First-principles data

We ran r2SCAN+rVV10 on the reaction F* + H* → HF (ligand's removal by adsorbed hydrogen; following HF → F* + H*) on bare Ru(0001) (1.01 nm² cell) (remark: not checked against measurements) and found that its reaction energy with products at infinite separation is 1.25 eV, its reaction energy to the adsorbed products, before desorption is 0.93 eV and its desorption energy of the gaseous product is 0.33 eV.
When the elementary step CH2N* + * → CH2* + N* on Mo(321) is calculated with RPBE//rev-vdW-DF2 (remark: not checked against measurements), the energy change of the surface reaction, each species adsorbed on its own is -0.35 eV.